Computed values

Crystal; Symmetry; Case; Functional; Result
rhombohedral Sn2Ge3Se2Te3; R3m, no. 160; neutral selenium-on-tellurium antisite (next to 3 Ge), supercell size: 40 atoms; HSE06 hybrid DFT; "calculated widest DOS gap near the Fermi level EF 0.409 eV; calculated electronic gap between occupied and empty levels 0.409 eV"
triclinic CsH5P2O8; P-1, no. 2; neutral vacant oxygen site (site 8 of 8), 32 atoms per supercell, pure elements as reference; DFT (PBEsol); formation enthalpy 3.31 eV
Pt3TeS3Se2; P3m1; neutral Te vacancy, 36-atom cell, from the pure elements; rVV10; formation enthalpy 1.44 eV
tetragonal FePt4Zn; P4/mmm, no. 123; -; DFT (PBEsol); net spin moment 0.59 μB/atom